Calculated properties

Formula; Case; Method; Remark; Te 3d BE shift vs. pristine crystal [eV]
Cd1 Te1; Ge substituting for Cd, charge +2, atom: Te with 1 Ge at 2.66 Å and 3 Cd at 2.98 Å, 2.7 Å from the defect; PBEsol ΔSCF on r2SCAN geometries; "such values missed their lab check, which had only other elements; less sure, as charge may have moved towards the hole"; 0.95